1. elementary step HCOOH* → CHOH* + O* on Rh(111) precovered with 1.3 cyclopentadienyl groups per nm², 1.57 nm² surface supercell: rev-vdW-DF2 (remark: this method missed its lab check on clean surfaces' barriers; the clean surface's cell may differ in width) energy of the transition state less that on the clean surface, both relative to the gas -0.05 eV
2. reaction Si2H6* → 2 SiH3* on Ru/Si-terminated CsCl-type RuSi(110) precovered with 14.4 Si per nm², 0.97 nm² surface supercell: rev-vdW-DF2 (remark: this method missed its lab check on clean surfaces' barriers; the surface itself rearranges; it binds differently on the clean surface) energy of the transition state less that on the clean surface, both relative to the gas 2.68 eV
3. the reaction Ir(Me-amd)(CO)2* → Ir(CH3NC(CH3)NCH2)(CO)2* + H* on Ir(111) precovered with 23.6 B per nm², 1.61 nm² cell, Me-amd: N,N'-dimethylacetamidinate: optB88-vdW//rev-vdW-DF2 (remark: the same calculation in rev-vdW-DF2 missed its lab check on clean surfaces' barriers; the surface itself rearranges; the layer rearranges into a higher form than its reference, and a lower one may exist; the search may have missed a lower arrangement of the layer; the barrier may be too low, as DFT didn't follow the whole path; the clean surface's cell may differ in width) energy of the transition state less that on the clean surface, both relative to the gas 0.59 eV
4. chlorine transfer to the surface (AlCl3* → AlCl2* + Cl*) on Al-terminated RuAl(100) with an initial Al adatom density of 14.9 nm⁻², 1.07 nm² surface supercell: RPBE//rev-vdW-DF2 (remark: the layer is metastable; the clean surface's value is doubtful) energy of the transition state less that on the clean surface, both relative to the gas 0.65 eV